Computed values

RbFeSe2 (I-4m2) by OFR2 (remark: not the ground state) -> calculated band gap 0.0 eV